[DFT (r2SCAN)] Sc2Fe2Ir4B (P4/mmm) (remark: the magnetic order is undecided): total magnetic moment per atom = 0.00 μB per atom
[DFT (r2SCAN)] MnP2 (C2/m): total magnetic moment per atom = 0.00 μB per atom
[DFT (r2SCAN)] MgCu4As2 (R-3m): total magnetic moment per atom = 0.00 μB per atom
[r²SCANh] Hg4SiS6 (Cc): total magnetic moment per atom = 0.00 μB per atom
[r²SCAN+rVV10] K3As11 (R3): total magnetic moment per atom = 0.00 μB per atom
[DFT (r2SCAN)] YFe2Co3 (P6/mmm): total magnetic moment per atom = 1.61 μB per atom
[DFT (PBE)] Ti5Zn4B10 (P3m1): total magnetic moment per atom = 0.00 μB per atom
[r²SCAN+rVV10] AlSeBr7 (R3m): total magnetic moment per atom = 0.00 μB per atom
[DFT (PBE)] Na2Gd7C4F7 (R-3m): total magnetic moment per atom = 0.35 μB per atom
[r²SCAN+rVV10] scheelite-type KOsO4: total magnetic moment per atom = 0.00 μB per atom
[DFT (r2SCAN)] Li3Mn5N8 (R-3m): total magnetic moment per atom = 0.88 μB per atom
[r²SCAN+D4] SCl4 (C2/m): total magnetic moment per atom = 0.00 μB per atom
[DFT (r2SCAN)] Li2FeAlO4 (Pmn2_1): total magnetic moment per atom = 0.00 μB per atom
[DFT (r2SCAN)] MgV2Mo (Fm-3m): total magnetic moment per atom = 0.00 μB per atom
[DFT (r2SCAN)] Rb2RuO4 (Pnma): total magnetic moment per atom = 0.00 μB per atom
[r²SCAN+rVV10] NiSO3·5H2O (P1) (remark: the magnetic order is undecided): total magnetic moment per atom = 0.10 μB per atom
[r²SCAN+rVV10] CaC3 (R-3m): total magnetic moment per atom = 0.00 μB per atom
[DFT (r2SCAN)] CeCo4PdP3 (Cmcm): total magnetic moment per atom = 0.57 μB per atom
[DFT (r2SCAN)] montroydite (HgO): total magnetic moment per atom = 0.00 μB per atom
[DFT (r2SCAN)] Na2NiInF7 (Imma): total magnetic moment per atom = 0.00 μB per atom [lab value: saturation moment per atom = 0.00245 μB (spontaneous moment, extrapolated to 0 K, magnetisation)]
[optB86b-vdW] K2PdTe2 (Immm): total magnetic moment per atom = 0.00 μB per atom
[r²SCAN+U] Ar2BiMoF6 (Fm-3m) (remark: the magnetic order is undecided): total magnetic moment per atom = 0.00 μB per atom
[DFT (r2SCAN)] MnPb8O (P3m1): total magnetic moment per atom = 0.00 μB per atom
[HSE06+D3] (C2H3N)2(Br2) (C2/m): total magnetic moment per atom = 0.00 μB per atom
[r²SCAN+U+rVV10] Cr2O3 (R-3c): total magnetic moment per atom = 0.00 μB per atom
[DFT (r2SCAN)] Li2AuAs (P3_121): total magnetic moment per atom = 0.00 μB per atom
[DFT (r2SCAN)] Mg3Cr2ReO8 (P-4m2): total magnetic moment per atom = 0.00 μB per atom
[DFT (r2SCAN)] Co3InC (Pm-3m): total magnetic moment per atom = 0.60 μB per atom
[r²SCAN+rVV10] MnFeRhCl6 (P2_12_12): total magnetic moment per atom = 0.00 μB per atom
[HSEsol] Zr2BrCl3 (P-6m2): total magnetic moment per atom = 0.00 μB per atom
[r²SCAN+rVV10] CsRb2Bi (F-43m): total magnetic moment per atom = 0.00 μB per atom
[r²SCAN+rVV10] AsCl2F (P212121): total magnetic moment per atom = 0.00 μB per atom